DFT (PBEsol) gives Pd₂Ti₂GeSi (R3m) a lowest optical phonon at the zone centre (negative if imaginary) of 65.04 cm⁻¹. HSE06 hybrid DFT gives ZnHg₂MgTe₄ (P3m1) a lowest optical phonon at the zone centre (negative if imaginary) of 21.19 cm⁻¹. DFT (PBEsol) predicts that InScAg₂S₄ (I4̄) ([001]–[100] shear strain: +3.6%) has a lowest optical phonon at the zone centre (negative if imaginary) of 30.87 cm⁻¹, a mean electronic relative permittivity of 7.176 and a long-wavelength refractive index (mean over directions) of 2.679. r2SCAN meta-GGA predicts that Ga2AlN2P (Imm2) has a lowest optical phonon at the zone centre (negative if imaginary) of 158.7 cm⁻¹. rVV10 gives SO₂ (Aea2) (at 3 GPa) a lowest optical phonon at the zone centre (negative if imaginary) of 92.10 cm⁻¹. r2SCAN meta-GGA predicts that SnCa₄Te₅ (I4/mmm) has a lowest optical phonon at the zone centre (negative if imaginary) of -31.27 cm⁻¹. N12 predicts that Cu₃GeN (Pm3̄m) has a lowest optical phonon at the zone centre (negative if imaginary) of -37.27 cm⁻¹. r2SCAN+D3(BJ)-ATM predicts that RhSrKH₆ (F4̄3m) ((110)-plane biaxial strain: +2%) has a lowest optical phonon at the zone centre (negative if imaginary) of 114.6 cm⁻¹, a mean electronic relative permittivity of 3.381 and a long-wavelength refractive index (mean over directions) of 1.839. SevenNet-0 (machine-learned potential) gives Zn₂HgCdS₄ (Cm) (at 4 GPa) a lowest optical phonon at the zone centre (negative if imaginary) of 31.57 cm⁻¹. DFT (PBEsol) gives NbW₃ (Ama2) a lowest optical phonon at the zone centre (negative if imaginary) of 101.8 cm⁻¹, an electron-phonon coupling constant λ of 0.500 and an electrons' mean free path at 300 K of 4.492 nm. DFT (PBEsol) predicts that wurtzite SiC (uniaxially strained by -1.5% along [0001]) has a lowest optical phonon at the zone centre (negative if imaginary) of 252.6 cm⁻¹, a mean electronic relative permittivity of 7.086, a long-wavelength refractive index (mean over directions) of 2.662 and a birefringence (extraordinary less ordinary index) of 0.053. In the lab, unstrained SiC (2H, P63mc) shows an electronic permittivity of 6.51 (in the basal plane) and a refractive index of 2.6686 (at 500 nm). In the lab, unstrained SiC (α (4H or 6H)) shows a size of the birefringence of 0.043 (single crystal, at 589 nm). MACE-MPA-0 (machine-learned potential) predicts that In₃B₂P₃As₂ (Imm2) has a lowest optical phonon at the zone centre (negative if imaginary) of 37.70 cm⁻¹.